Simulation summary

Formula & Space group & System & Method & Remark & Thermopower at 600 K for a doping level of 1e+18 cm⁻³ [μV/K] & Thermopower at 600 K for a doping level of 1e+19 cm⁻³ [μV/K] & Thermopower at 600 K for a doping level of 1e+20 cm⁻³ [μV/K] & Thermopower at 600 K for a doping level of 1e+21 cm⁻³ [μV/K] \\
\hline
Sr4GaTaO8 & Cmmm & electrons in the conduction band & HSE06 with spin–orbit coupling & - & -646 & -449 & -258 & -113 \\
Ga4As3P & P-43m & holes & r2SCAN with spin–orbit coupling & - & 561 & 366 & 190 & 76 \\
santite (KB5O6(OH)4·2H2O) & - & p-type transport & r2SCAN with spin–orbit coupling & The holes are so heavy that they may hop rather than move in bands, which the calculation assumes & 760 & 561 & 363 & 161 \\
SnTa3S6 & P63/mcm & p-type transport & HSE06 with spin–orbit coupling & - & 19 & 19 & 19 & 15 \\
MgGaAlS4 & I-4 & electrons in the conduction band & r2SCAN with spin–orbit coupling & - & -478 & -289 & -160 & -101 \\
ordered AlSb0.25As0.75 & P-43m & p-type transport & r2SCAN with spin–orbit coupling & The undoped crystal's own electrons and holes change the coefficient by 10 μV/K or more up to 10¹⁸ per cm³ at 900 K, and the second set's often at heavier doping and lower temperature too. Those values hang on the gap, and on giving electrons and holes the same relaxation time. r2SCAN usually makes a gap too narrow. HSE06 gives these bands a gap of 1.21 eV & 582 & 386 & 204 & 86 \\
C3H8CaNO7P & P21 & holes & HSE06 with spin–orbit coupling & The holes are so heavy that they may hop rather than move in bands, which the calculation assumes & 788 & 590 & 391 & 189 \\
BiZnO3 & R3 & electrons in the conduction band & r2SCAN with spin–orbit coupling & The undoped crystal's own electrons and holes change the coefficient by 10 μV/K or more up to 10¹⁸ per cm³ at 600 K and up to 10¹⁹ at 900 K, and the second set's often at heavier doping and lower temperature too. Those values hang on the gap, and on giving electrons and holes the same relaxation time. r2SCAN usually makes a gap too narrow. HSE06 gives these bands a gap of 1.46 eV & -600 & -418 & -228 & -79 \\
CdO (cadmium oxide) & Pm-3m & p-type transport & r2SCAN with spin–orbit coupling & The undoped crystal's own electrons and holes change the coefficient by 10 μV/K or more up to 10²¹ per cm³ at 300 K, up to 10²¹ at 600 K and up to 10²¹ at 900 K, and the second set's often at heavier doping and lower temperature too. Those values hang on the overlap, and on giving electrons and holes the same relaxation time. r2SCAN can close a real gap. HSE06 gives these bands no gap & 11 & 12 & 23 & 81 \\
ordered Hg0.5Zn0.5Te & Cm & p-type transport & HSE06 with spin–orbit coupling & - & 515 & 324 & 160 & 53 \\
Ba3Sc4O9 & R-3m & electrons in the conduction band & HSE06 with spin–orbit coupling & - & -753 & -555 & -356 & -160 \\
AgGaSeS & I212121 & p-type transport & HSE06 with spin–orbit coupling & - & 672 & 476 & 290 & 140 \\
BaAu2F8 & I-4 & holes & r2SCAN with spin–orbit coupling & The holes are so heavy that they may hop rather than move in bands, which the calculation assumes & 830 & 632 & 433 & 233 \\
InSbSe & Pm & electrons in the conduction band & r2SCAN with spin–orbit coupling & - & -482 & -289 & -145 & -77 \\
BaPtF6 (barium hexafluoroplatinate) & R-3m & p-type transport & HSE06 with spin–orbit coupling & The holes are so heavy that they may hop rather than move in bands, which the calculation assumes & 834 & 636 & 437 & 234 \\
Rb3TiF7 & P4/mbm & p-type transport & HSE06 with spin–orbit coupling & The holes are so heavy that they may hop rather than move in bands, which the calculation assumes & 858 & 660 & 461 & 260 \\